Calculated properties

Crystal  Space group  Case  Functional  Remark  Result
YCdAsO  P4/nmm  in the unit cell of YZnAsO  DFT (r2SCAN)  -  Voigt–Reuss–Hill shear modulus 54.51 GPa; Young's modulus E in the Hill approximation 141.4 GPa; elastic stiffness constant C11 225.8 GPa; elastic stiffness constant C12 87.86 GPa; elastic stiffness constant C13 73.04 GPa
Ti₂MnPt₂CuSn₂  P-4m2  -  MACE-MPA-0 (machine-learned potential)  -  Voigt–Reuss–Hill shear modulus 39.30 GPa; Young's modulus E in the Hill approximation 107.2 GPa; elastic stiffness constant C11 190.6 GPa; elastic stiffness constant C12 88.12 GPa; elastic stiffness constant C13 114.7 GPa; elastic stiffness constant C33 160.7 GPa
TiCu6Al  Pmm2  -  EAM (force field)  doubtful: it relaxed to a cell whose proportions differ from the given one's by over 8%  Voigt–Reuss–Hill shear modulus 27.60 GPa; Young's modulus E in the Hill approximation 75.08 GPa; Poisson's ratio (Hill) 0.360; polycrystalline P-wave velocity 4.232 km s⁻¹; S-wave velocity of the polycrystalline material 1.978 km s⁻¹; elastic Debye temperature θD 279.0 K
Na₂LaReN₄  I-4  -  PET-OMat-S (machine-learned potential)  -  Voigt–Reuss–Hill shear modulus 21.52 GPa; Young's modulus E in the Hill approximation 56.92 GPa; elastic stiffness constant C11 79.09 GPa; elastic stiffness constant C12 32.59 GPa; elastic stiffness constant C13 46.22 GPa; elastic stiffness constant C33 73.92 GPa
cubic Li₂S  -  -  DFT (r2SCAN)  -  Voigt–Reuss–Hill shear modulus 34.55 GPa; Young's modulus E in the Hill approximation 81.22 GPa; elastic stiffness constant C11 86.47 GPa; elastic stiffness constant C12 19.30 GPa; elastic stiffness constant C44 35.21 GPa
Ga₂GeTe  Aem2  -  MACE-MPA-0 (machine-learned potential)  -  Voigt–Reuss–Hill shear modulus 18.97 GPa; Young's modulus E in the Hill approximation 49.16 GPa; Γ-point frequency of the computational cell's topmost phonon branch 230.8 1/cm; energy relative to the ordered I-42d structure 19.31 meV atom⁻¹; Poisson's ratio (Hill) 0.295; polycrystalline P-wave velocity 3.558 km s⁻¹
Sc2PtGa  P4/mmm  on the lattice of Sc2CoGa  DFT (PBEsol)  doubtful: differences from other cells or methods may come from unequal k-meshes, smearings or other settings  Voigt–Reuss–Hill shear modulus 43.15 GPa; Young's modulus E in the Hill approximation 117.9 GPa; elastic stiffness constant C11 200.1 GPa; elastic stiffness constant C12 133.0 GPa; elastic stiffness constant C13 141.3 GPa; elastic stiffness constant C33 142.2 GPa
IrTi7  I4/mmm  -  SevenNet-l3i5 (machine-learned potential)  doubtful: it relaxed to a cell whose proportions differ from the given one's by over 8%  Voigt–Reuss–Hill shear modulus 9.49 GPa; Young's modulus E in the Hill approximation 27.47 GPa; structural energy difference relative to the Fm-3m form -42.12 meV atom⁻¹; Poisson's ratio (Hill) 0.448; polycrystalline P-wave velocity 3.908 km s⁻¹; S-wave velocity of the polycrystalline material 1.201 km s⁻¹